Calculated properties

Crystal	Space group	Case	Method	Remark	Result
isolated neutral Au–Pb atom pair	-	lowest-energy state found, classical scattering from the repulsive branch, as a function of c.m. collision energy	scalar-relativistic PBE0	not checked against measurements	momentum-transfer cross section (at 100 eV) 6.21 Å²; momentum-transfer cross section (at 300 eV) 4.15 Å²; momentum-transfer cross section (at 1000 eV) 2.45 Å²; momentum-transfer cross section (at 3000 eV) 1.41 Å²
gas-phase dissociative ionization e⁻ + GaMe2F → GaMeF + CH3⁺ + 2 e⁻	-	-	ωB97M-V//ωB97X-D3(BJ)	not checked against measurements	thermochemical threshold energy at 0 K 12.94 eV
(101) surface of α-cristobalite SiO2 with a single-silanol density of 4.9 nm⁻²	-	Hf atom (in C6H17HfN2O; bonded to O and 2 N, and to 2 O of the surface) of the adsorbed product of the step O-Hf(NEtMe)3* + H2O → O-Hf(NEtMe)2(OH)* + HNEtMe (earlier: Hf(NEtMe)4 binds at O-H and loses NEtMe as HNEtMe), adsorption density 0.61 nm⁻²	r2SCAN ΔSCF on r2SCAN+rVV10 geometries	its lab check passed, but had no case like this; its calibration, in a metal, may not carry over; the product may have lower forms; less sure for a transition metal in a compound	core-level Hf 4f7/2 binding energy (from the vacuum level of the adsorbate-free surface, calibrated to one measured line) 21.15 eV
bulk crystalline Cu2O	Pn-3m	etch reaction 1/2 Cu2O(s) + Hhfac(g) → Cu(hfac)(g) + 0.5 H2O(g)	HSE06-D3(BJ)//r2SCAN+rVV10	only r2SCAN+rVV10 has a lab check's verdict	overall reaction energy per atom removed 1.68 eV
amorphous Al2O3 surface bearing 7.2 OH groups per nm²	-	reaction O-H* + MoCl5 → O-MoCl4* + HCl at a full inhibitor layer of ethanethiol (bound by EtSH + OH* → C2H5S* + H2O; 4.5 per nm²), lateral cell area: 1.11 nm²	optB88-vdW//r2SCAN+rVV10	not checked against measurements; an unconfirmed saddle; one patch of a glass that a learned potential made; the slab has a lower form	transition-state energy (relative to the separated reactants) 0.93 eV; activation barrier (from the adsorbed state) 2.20 eV; shift of the transition-state energy by the inhibitor (inhibited less uninhibited surface, each at its best site) 2.16 eV
glassy HfO2	-	reaction Hf-O + HF → Hf-F + H-O of one molecule with one Hf-O bond, at a typical 2.01 Å bond making Hf–O–Hf angles of 104° and 137°, target Hf bonded to 5 O, leaving O to 3 Hf	rev-vdW-DF2 on r2SCAN+rVV10 geometries	the same calculation in r2SCAN+rVV10 missed its lab check on reaction energies; a learned potential made the glass; other bonds change too; the search is unsure in glasses with a metal; the molecule splits at another bond first; the attacked bond doesn't fully break	reaction energy (from the free gas and the empty glass, negative if favourable) 0.07 eV
Ru2Si	Pnma	interstitial Cl	r²SCAN	not checked against measurements; a host atom left its site as it relaxed; may not be converged with the cell's size	formation energy relative to that of Cl's most stable site (extreme Ru-rich limit, where a native defect costs no energy) 2.65 eV; formation energy relative to that of Cl's most stable site (extreme Si-rich limit, where a native defect costs no energy) 2.46 eV; formation energy relative to that of Cl's most stable site (chemical potentials midway between their two extremes) 2.11 eV
amorphous InGaZnO4 bearing 6.9 OH groups per square nanometer	-	surface O atom (bonded to H and In, and to Mg of the adsorbate; 0.1 Å above the adsorbate-free surface's top heavy atom) beside the adsorbed product of the step O-Mg(C5H5)* + H2O → O-Mg(OH)* + CpH (earlier: MgCp2 binds at O-H and loses Cp as CpH), adsorption density 0.86 nm⁻²	r2SCAN+rVV10	one small patch, and a learned potential made the glass; the surface is metastable, as it has a lower form; the product may have lower forms	bond length O-H 0.96 Å; bond length O-In 2.22 Å; bond length O-Mg (to the adsorbate) 2.00 Å
hexagonal close-packed Pb	-	-	r2SCAN + Boltzmann transport	the phonons aren't converged; the lattice has imaginary phonons at 295 K in one or more functionals; the mean free path is too short for Boltzmann transport to be reliable	phonon-limited resistivity at 295 K (along a) 27.6 μΩ cm; phonon-limited resistivity at 295 K (along c) 24.9 μΩ cm; phonon-limited resistivity at 295 K (averaged over directions) 26.6 μΩ cm
silicon (100)-(2×1) with a single hydrogen on each dimer atom	-	etch step (*Si)2(*SiH)SiH + HF(g) → (*Si)2SiHF + *SiH2 (HF breaking the Si-Si dimer bond), lateral cell area of 1.18 nm²	transition-state theory on ωB97M-V//r2SCAN+rVV10 with a CCSD(T) cluster correction	r2SCAN+rVV10 missed its lab check on barriers	log10 of the rate of crossing the barrier in s⁻¹ (from the gas at 1 Torr, per free site, 25 °C) -23.8; log10 of the rate of crossing the barrier in s⁻¹ (from the gas at 1 Torr, per free site, 250 °C) -12.1; log10 of the rate of crossing the barrier in s⁻¹ (from the gas at 1 Torr, per free site, 600 °C) -5.8; log10 of the rate constant of crossing the barrier in s⁻¹ (from the adsorbed state, 25 °C) -17.4; log10 of the rate constant of crossing the barrier in s⁻¹ (from the adsorbed state, 250 °C) -4.7
an extra Nb atom in amorphous Ta2N	-	relaxed from the largest voids, mean over sites	RPBE on r2SCAN geometries	the same calculation in r2SCAN missed its lab check; a learned potential made the glass; other atoms move most in some hops; the glass settled further at some sites; single hops understate the barrier to diffusion	barrier of the easiest single hop 2.08 eV; solution energy at the easiest hop's saddle (against bulk Nb) 1.92 eV
the gas-phase reaction ScCp2F → ScCp2 + F	-	-	a collision-limit estimate on ωB97M(2)//PBE0-D3(BJ)	not checked against measurements	log10 of an upper bound on the high-pressure rate constant in s⁻¹ (200 °C) -51.9; log10 of an upper bound on the high-pressure rate constant in s⁻¹ (300 °C) -39.9; log10 of an upper bound on the high-pressure rate constant in s⁻¹ (400 °C) -31.5
Ru (0001), bare	-	reaction RuO4 → RuO3* + O* at a full inhibitor layer of butylphosphonic acid (bound by BuPO3H2 → PC4H10O3* + ½ H2; 5.7 per nm²), less one molecule per cell,, 10 Pa gas pressure, 1.57 nm² cell	transition-state theory on optB88-vdW//r2SCAN+rVV10	not checked against measurements; from a constrained structure, not a true saddle; other bonds change too; the adsorbed precursor is ionized, so this holds only at about one per cell; the rate leaves out the wait in a deeper state, so may be far too fast; the reference layer relaxed to a lower form; the top may be a constrained point on the way into the layer; with estimated vibrations	log10 of the net rate per site in s⁻¹, ignoring competing reactions (150 °C) 4.3; log10 of the net rate per site in s⁻¹, ignoring competing reactions (250 °C) 4.3; log10 of the net rate per site in s⁻¹, ignoring competing reactions (350 °C) 4.2
Pt2CuAl	P4/mmm	-	PBEsol + Boltzmann transport with electron-phonon scattering	the same calculation in r2SCAN missed its lab check on Hall coefficients for a constant mean free path	ordinary weak-field Hall coefficient at 295 K (negative if electron-like) (field along a) 3.77 ×10⁻¹⁰ m³/C; ordinary weak-field Hall coefficient at 295 K (negative if electron-like) (field along c) 11.7 ×10⁻¹⁰ m³/C; ordinary weak-field Hall coefficient at 295 K (negative if electron-like) (averaged over directions) 6.42 ×10⁻¹⁰ m³/C; phonon-limited Hall mobility at 295 K (from the means over directions) 57 cm²/(V s)
HfCl4 on the bare (110) surface of rutile SnO2	-	0.78 intact molecules per nm²	rev-vdW-DF2//r2SCAN+rVV10	not checked against measurements; partly dissociated, with a bond stretched by over 18%; depends on the slab's thickness; at best metastable, as a reacted form is lower in r2SCAN+rVV10	adsorption energy (negative if bound) -2.65 eV
reaction RhCp(CO)2* → Rh(cyclo[CCHCHCHCH])(CO)2* + H* on Rh(111) precovered with 12.7 H per nm²	-	simulation cell of 1.57 nm² in the surface plane	harmonic transition-state theory on r2SCAN+rVV10//rev-vdW-DF2	the same calculation in rev-vdW-DF2 missed its lab check on clean surfaces' barriers; the slab's lower magnetic state isn't used; may be too fast, as any rise to the separated fragments isn't counted	log10 of the forward rate constant in s⁻¹ (200 °C) 1.0; log10 of the forward rate constant in s⁻¹ (300 °C) 3.1; log10 of the forward rate constant in s⁻¹ (400 °C) 4.6; log10 of the reaction probability per collision from the gas (300 °C, if the layer doesn't block it) 0.0
splitting of Mo(CO)6* into Mo(CO)5* and CO* on the (110) face of molybdenum with preadsorbed oxygen at 11.4 × 10¹⁴ cm⁻²	-	simulation cell of 1.75 nm² in the surface plane	RPBE//rev-vdW-DF2	the layer has a lower arrangement that the search missed; the layer rearranges into a higher form than its reference, and a lower one may exist	energy of the transition state relative to the gas-phase reactant 2.24 eV; energy of the transition state less that on the clean surface, both relative to the gas 4.37 eV
otherwise H-covered Ge(001)-2×1, strained by −3.0% in its plane	-	reaction Cl* + H* → HCl(g) (recombinative desorption) at neighbouring atoms of two dimers in one row (Ge-Cl and Ge-H), 2.41 nm² cell	r2SCAN+rVV10	this method missed its lab check on barriers; a lower path may exist; the saddle may be that of another motion	activation barrier 2.04 eV; reverse barrier (from the adsorbed products) 0.01 eV; overall barrier (largest rise from any state to a later one, desorption included) 2.35 eV
CF2C(O)O(a) → CFC(O)O(a) + F(a) on the Ir(111) facet	-	-	harmonic transition-state theory on RPBE//rev-vdW-DF2	-	log10 of the forward rate constant in s⁻¹ (200 °C) 10.1; log10 of the forward rate constant in s⁻¹ (300 °C) 10.6; log10 of the forward rate constant in s⁻¹ (400 °C) 11.0; log10 of the backward rate constant in s⁻¹ (300 °C, per site at unit coverages) 7.5
aqueous [Co(C3H4N2)2(H2O)4]²⁺	-	octahedral, quartet, ligand bound by 2 ring N, protonated at ring N ×2; ligand, in any protonation state: imidazole	B3LYP-D4/C-PCM with no outer waters	-	highest harmonic wavenumber 3834 cm-1
NbSi2(10-12)-Si surface carrying an atomic F adlayer	-	simulation cell of 1.53 nm² in the surface plane	RPBE//rev-vdW-DF2	not checked against measurements; the surface itself rearranges; may be far too high, as forms that rebuild the surface were set aside	mean formation energy per adsorbate (16.3 per nm², against F2(g)) -3.52 eV; mean formation energy per adsorbate (17.6 per nm², against F2(g)) -3.51 eV; mean formation energy per adsorbate (19.6 per nm², against F2(g)) -3.41 eV
polar o-ZrO2 with 6.25% of the cations replaced by Y and 1.56% of the O sites left vacant as compensation	-	in-plane cell vectors of the polar phase's (001) plane scaled by -1% biaxial strain, own orientation of lowest energy, one special quasi-random Zr30Y2O63 cell	r2SCAN+rVV10	-	volume per cation site 33.80 Å³; mean in-plane stress (positive if tensile) -4.5 GPa
five-coordinate site of α-AlF3(01-12)	-	reaction Al(CH3)2* + F* + CH4(g) → Al(CH3)3* + HF(g) at a top Al atom (originally bonded to 5 F), lateral cell area of 1.92 nm²	HSE06-D3(BJ)//r2SCAN+rVV10	not checked against measurements; a state may be metastable; includes a rearrangement of the surface	reaction energy of the ligand's uptake 2.80 eV
non-crystalline In-Ga oxide of metal composition In:Ga = 1:2	-	O atom (bonded to 1 In and 2 Ga; to 2 In and 2 Ga without the defect; 3.92 Å from the defect) at an O vacancy (charge +2; the missing O was bonded to 1 In and 2 Ga; nearest metals Ga at 1.7 Å, Ga at 1.9 Å, In at 2.2 Å, In at 3.2 Å and Ga at 3.5 Å)	LAK on r2SCAN geometries	such values missed their lab check; a learned potential made the glass	quadrupole coupling C_Q of ¹⁷O 4.41 MHz